1. YBO₃ (#63): DFT-r2SCAN calculated smallest direct band-gap energy Eg,dir 5.91 eV
2. OsAl₃ (#136): DFT-HSE06 calculated smallest direct band-gap energy Eg,dir 1.44 eV, calculated band gap including spin-orbit coupling 0.85 eV